production of OH⁻ plus TiF₂(OH) by dissociative attachment of a free electron to vapor-phase TiF₂(OH)₂; r²SCAN-D4//ωB97X-D3(BJ) (remark: not checked against measurements); 0 K thermochemical threshold energy 3.11 eV
titanium trialuminide (I4/mmm, #139), O atoms dispersed at random in the lattice interstices, 3.1 point defects per 100 sites of the D0₂₂ lattice; GGA-PBEsol; typical dNN(O–O) 4.41 Å; typical separation of O from its nearest Ti neighbour 2.09 Å; typical separation of O from its nearest Al neighbour 1.84 Å; typical dNN(Ti–Ti) 3.79 Å; typical separation of Ti from its nearest Al neighbour 2.68 Å; typical dNN(Al–Al) 2.70 Å
amorphous InGaZnO₄ generated with a cooling rate of 3 K/ps, Zn atom (neighbours O at 1.93, 1.95 and 2.10 Å; H at 1.60 Å; nearest metal Ga at 2.78 Å; 1.6 Å from the defect) at interstitial H (charge -1; as H on metal; nearest metals Zn at 1.6 Å, Ga at 2.0 Å, Zn at 2.2 Å, Zn at 2.8 Å and Ga at 2.9 Å); r2SCAN meta-GGA (remark: such values missed their lab check; a learned potential made the glass; usually not the lowest form at this charge); nuclear quadrupole coupling constant C_Q of ⁶⁷Zn 34.4 MHz; EFG tensor asymmetry 0.38
amorphous In-Ga-Zn oxide (In:Ga:Zn = 4:2:3), In atom (with a share of the trapped electrons; neighbours O at 2.15, 2.29 and 2.39 Å; nearest metal Zn at 2.67 Å; 1.36 Å from the defect) at an O vacancy (charge 0; the missing O was bonded to 1 In, 1 Ga and 1 Zn; nearest metals In at 1.4 Å, Zn at 1.9 Å, Zn at 2.7 Å, Ga at 3.1 Å and In at 3.4 Å); r²SCAN ΔSCF (remark: not checked against measurements; a learned potential made the glass); In 3d core-level shift (CLS) from the mean In binding energy in the pristine film -0.23 eV